Calculated properties

CrSbS2 in P2_1/m | DFT-r2SCAN (remark: has imaginary modes) | most imaginary phonon frequency -33 cm-1 | highest phonon frequency 373 cm-1
AgBiMo4O14 in I4 | DFT-r2SCAN (remark: has imaginary modes) | most imaginary phonon frequency -21 cm-1 | highest phonon frequency 988 cm-1 | highest longitudinal phonon frequency at gamma 988 cm-1
Bi3IrO7 in Cmcm | DFT-r2SCAN (remark: has imaginary modes) | most imaginary phonon frequency -141 cm-1
Gd3Si2S8Br in C2/c | DFT-r2SCAN (remark: has imaginary modes) | most imaginary phonon frequency -16 cm-1 | highest phonon frequency 576 cm-1 | highest longitudinal phonon frequency at gamma 575 cm-1
YVO4 in Cmcm | DFT-r2SCAN (remark: has imaginary modes) | most imaginary phonon frequency -27 cm-1 | highest phonon frequency 989 cm-1 | highest longitudinal phonon frequency at gamma 989 cm-1
NaLaMgTeO6 in P21/m | DFT-r2SCAN (remark: has imaginary modes) | most imaginary phonon frequency -78 cm-1 | highest phonon frequency 862 cm-1 | highest longitudinal phonon frequency at gamma 861 cm-1
AgNbO3 in Cmcm | DFT-r2SCAN (remark: has imaginary modes) | most imaginary phonon frequency -195 cm-1 | highest phonon frequency 889 cm-1
K2S in P6_3/mmc | r²SCAN+rVV10 (remark: has imaginary modes) | most imaginary phonon frequency -44 cm-1 | highest phonon frequency 273 cm-1 | highest longitudinal phonon frequency at gamma 273 cm-1
Ba3Gd4O9 in R3 | DFT-r2SCAN (remark: has imaginary modes) | most imaginary phonon frequency -12 cm-1 | highest phonon frequency 644 cm-1
CrGe2F6 in C2/c | r²SCAN+U+rVV10 (remark: has imaginary modes) | most imaginary phonon frequency -21 cm-1 | highest phonon frequency 610 cm-1 | highest longitudinal phonon frequency at gamma 610 cm-1
Ruddlesden-Popper Ba2PbO4 in I4/mmm | DFT-r2SCAN (remark: has imaginary modes) | most imaginary phonon frequency -57 cm-1 | highest phonon frequency 644 cm-1 | highest longitudinal phonon frequency at gamma 622 cm-1
PdAuF5 in C2/c | DFT-r2SCAN (remark: has imaginary modes) | most imaginary phonon frequency -75 cm-1 | highest phonon frequency 539 cm-1 | highest longitudinal phonon frequency at gamma 539 cm-1
SrYCuTeSe2 in Cmcm | r²SCAN+rVV10 (remark: has imaginary modes) | most imaginary phonon frequency -23 cm-1 | highest phonon frequency 223 cm-1 | highest longitudinal phonon frequency at gamma 223 cm-1
ordered In1.5Al0.5F3 in Fm-3m | DFT-r2SCAN (remark: has imaginary modes) | most imaginary phonon frequency -89 cm-1 | highest phonon frequency 611 cm-1 | highest longitudinal phonon frequency at gamma 611 cm-1
Ba3RuO6 in P2_1/c | DFT-r2SCAN (remark: has imaginary modes) | most imaginary phonon frequency -33 cm-1
Cu3TiO4 in P2/m | r²SCAN+U (remark: has imaginary modes) | most imaginary phonon frequency -58 cm-1 | highest phonon frequency 817 cm-1
Ba2GeF8 in C2/m | DFT-r2SCAN (remark: has imaginary modes) | most imaginary phonon frequency -33 cm-1 | highest phonon frequency 684 cm-1 | highest longitudinal phonon frequency at gamma 684 cm-1
SbOF in Pnma | r²SCAN+rVV10 (remark: has imaginary modes) | most imaginary phonon frequency -92 cm-1 | highest phonon frequency 721 cm-1
YCu2F8 in I422 | DFT-r2SCAN (remark: has imaginary modes) | most imaginary phonon frequency -114 cm-1
Sr2ZnTiS5 in Cmc21 | DFT-r2SCAN (remark: has imaginary modes) | most imaginary phonon frequency -140 cm-1 | highest phonon frequency 385 cm-1 | highest longitudinal phonon frequency at gamma 383 cm-1
ordered In0.5Ga0.5F2 in C2/c | DFT-r2SCAN (remark: has imaginary modes) | most imaginary phonon frequency -22 cm-1 | highest phonon frequency 562 cm-1 | highest longitudinal phonon frequency at gamma 555 cm-1
KPO2F2 in Pnma | DFT-r2SCAN (remark: has imaginary modes) | most imaginary phonon frequency -19 cm-1 | highest phonon frequency 1369 cm-1 | highest longitudinal phonon frequency at gamma 1369 cm-1
Li2IrF6 in P42/mnm | DFT-r2SCAN (remark: has imaginary modes) | most imaginary phonon frequency -309 cm-1 | highest phonon frequency 638 cm-1 | highest longitudinal phonon frequency at gamma 635 cm-1
CaLaGa3O7 in Cmm2 | DFT-r2SCAN (remark: has imaginary modes) | most imaginary phonon frequency -30 cm-1 | highest phonon frequency 807 cm-1 | highest longitudinal phonon frequency at gamma 807 cm-1
MnHfTaO6 in P4_2nm | r²SCAN+U (remark: has imaginary modes) | most imaginary phonon frequency -162 cm-1 | highest phonon frequency 812 cm-1
AgBiCr4O14 in I4 | DFT-r2SCAN (remark: has imaginary modes) | most imaginary phonon frequency -22 cm-1 | highest phonon frequency 1053 cm-1 | highest longitudinal phonon frequency at gamma 1053 cm-1
Zn2GeF6 in P-31m | DFT-r2SCAN (remark: has imaginary modes) | most imaginary phonon frequency -115 cm-1 | highest phonon frequency 458 cm-1 | highest longitudinal phonon frequency at gamma 458 cm-1
BaNb2V2O11 in R-3m | DFT-r2SCAN (remark: has imaginary modes) | most imaginary phonon frequency -40 cm-1 | highest phonon frequency 1026 cm-1 | highest longitudinal phonon frequency at gamma 1026 cm-1
KMnCl3 in P4/mbm | r²SCAN+U (remark: has imaginary modes) | most imaginary phonon frequency -31 cm-1 | highest phonon frequency 288 cm-1 | highest longitudinal phonon frequency at gamma 288 cm-1
CaW2O2(PO4)2 in Fddd | r²SCAN+U (remark: has imaginary modes) | most imaginary phonon frequency -129 cm-1 | highest phonon frequency 1139 cm-1
W2MoS6 in P3m1 | r²SCAN+rVV10 (remark: has imaginary modes) | most imaginary phonon frequency -11 cm-1 | highest phonon frequency 473 cm-1
BaFeO3 in Cmcm | r²SCAN+U (remark: has imaginary modes) | most imaginary phonon frequency -483 cm-1 | highest phonon frequency 684 cm-1 | highest longitudinal phonon frequency at gamma 678 cm-1